subsurface nitrogen occupying an interstitial position in Mo(110), weakest-bound N at 10.7 atoms/nm² (6/cell), most stable site at 2.15–4.3 Å depth, others still adsorbed by BEEF-vdW on rescaled rev-vdW-DF2 geometries (remark: the same calculation in rev-vdW-DF2 missed its lab check on pure metals; a whole plane shifted sideways, so it may depend on the slab's size) → relative energy (on-surface nitrogen taken as zero) 0.65 eV
subsurface interstitial N under the Ni/Si-terminated NiSi(111) surface, axes b < a < c, the most weakly bound atom of an adsorbed layer of 10.4 N atoms/nm² (8 per cell), with the others left on the surface, most stable site up to 2.15 Å deep by r2SCAN+rVV10 on rescaled rev-vdW-DF2 geometries (remark: the same calculation in rev-vdW-DF2 missed its lab check on pure metals; a whole plane shifted sideways, so it may depend on the slab's size; metastable, as a structure with a displaced host atom lies lower) → relative energy (on-surface nitrogen taken as zero) 0.42 eV
subsurface nitrogen occupying an interstitial position in W(110), weakest-bound N at 5.3 atoms/nm² (3/cell), most stable site at 2.15–4.3 Å depth, others still adsorbed by BEEF-vdW on rescaled rev-vdW-DF2 geometries (remark: the same calculation in rev-vdW-DF2 missed its lab check on pure metals) → relative energy (on-surface nitrogen taken as zero) 2.94 eV
subsurface nitrogen occupying an interstitial position in Rh(111), weakest-bound N at 5.3 atoms/nm² (3/cell), most stable site at 2.15–4.3 Å depth, others still adsorbed by BEEF-vdW on rescaled rev-vdW-DF2 geometries (remark: the same calculation in rev-vdW-DF2 missed its lab check on pure metals) → relative energy (on-surface nitrogen taken as zero) 1.81 eV
subsurface nitrogen occupying an interstitial position in Ir(111), weakest-bound N at 10.3 atoms/nm² (6/cell), most stable site at 2.15–4.3 Å depth, others still adsorbed by rev-vdW-DF2 (remark: this method missed its lab check on pure metals; reference state: metastable, as a structure with two adatoms bonded lies lower) → relative energy (on-surface nitrogen taken as zero) 1.64 eV
N absorbed interstitially just under the Al-terminated RuAl(100) surface, weakest-bound N at 9.8 atoms/nm² (7/cell), most stable site at 2.15–4.3 Å depth, others still adsorbed by RPBE on rescaled rev-vdW-DF2 geometries (remark: the same calculation in rev-vdW-DF2 missed its lab check on pure metals) → relative energy (on-surface nitrogen taken as zero) 1.47 eV
subsurface N interstitial at the Al-terminated θ-CuAl2(001) surface, weakest-bound N at 5.5 atoms/nm² (4/cell), most stable site at 2.15–4.3 Å depth, others still adsorbed by rev-vdW-DF2 (remark: this method missed its lab check on pure metals) → relative energy (on-surface nitrogen taken as zero) 0.57 eV
nitrogen interstitial in the subsurface region of C54-TiSi2(111) (Si-terminated), axes a < b < c, the most weakly bound atom of an adsorbed layer of 4.4 N atoms/nm² (3 per cell), with the others left on the surface, most stable site up to 2.15 Å deep by BEEF-vdW on rescaled rev-vdW-DF2 geometries (remark: the same calculation in rev-vdW-DF2 missed its lab check on pure metals; the clean surface is partly reconstructed) → relative energy (on-surface nitrogen taken as zero) 1.11 eV